Computed values

r²SCAN+rVV10 predicts that the reaction Si(nPr)(OMe)3 → C6H15O3Si* + H* (by C-H scission; Si(nPr)(OMe)3 = trimethoxy(propyl)silane) on clean Co(0001) (1.47 nm² cell) has a Bader partial charge on the reacting Co atom in the transition-state structure of 0.08 e, a Bader partial charge on the reacting C atom in the transition-state structure of -0.98 e and a Bader partial charge on the reacting H atom in the transition-state structure of -0.15 e. r²SCAN+rVV10 predicts that the reaction HfCp(NMe2)3 → Hf(C5H5)(NMe2)2* + NMe2* (HfCp(NMe2)3 = (cyclopentadienyl)tris(dimethylamido)hafnium) on wurtzite CoO(0001) with 5.7 bridging OH per nm² (a model of native cobalt oxide) (1.40 nm² cell) has a Bader partial charge on the reacting Co atom in the transition-state structure of 1.23 e, a Bader partial charge on the reacting O atom in the transition-state structure of -1.30 e, a Bader partial charge on the reacting Hf atom in the transition-state structure of 2.51 e and a Bader partial charge on the reacting N atom in the transition-state structure of -1.14 e.